Calculated properties

Ge$_2$O$_7$Sr$_2$Zn melilite was studied in r2SCAN, where its density equals 4.65 g/cm³, its energy above competing phases equals -19 meV/atom and its cohesive energy equals 5.09 eV/atom. The (21$\bar{3}$0) facet of hexagonal zirconium monoxide was studied in PBEsol, where its surface energy equals 2.02 J/m². Within r2SCAN, TiV2Mo3B4 (space group Amm2) is found to have a density of 7.41 g/cm³, an energy above competing phases of 2 meV/atom, a cohesive energy of 6.28 eV/atom and a states at Fermi level of 0.29 per eV per atom. Cu$_2$Te$_3$Ti (space group C2/m, monoclinic) was studied in r2SCAN+rVV10, where its surface energy of the lowest termination of the easiest face equals 0.29 J/m². Within r2SCAN+U ΔSCF, scaled to measurement, CaLi$_2$O$_2$ (space group P$\bar{3}$m1, trigonal) is found to have an energy of Eu²⁺'s lowest 4f-5d absorption of 2.01 eV and an energy of Eu²⁺'s 5d-4f emission of 1.63 eV. Zr2TiN (space group R-3m) was studied in r2SCAN, where its largest atomic moment equals 1.16 μB, its magnetisation equals 0.00 T, its size of the spin polarisation at Fermi level equals 0.00 % and its lead of parallel spins over the best other order equals -81 meV per magnetic atom. Within r2SCAN, Bi$_{25}$O$_{38}$ (space group P1, triclinic) is found to have a shear modulus of 28 GPa and a Young's modulus of 69 GPa. Al4B6O15 (space group R3) was studied in r2SCAN+rVV10, where its net magnetic moment equals 0.00 μB per atom.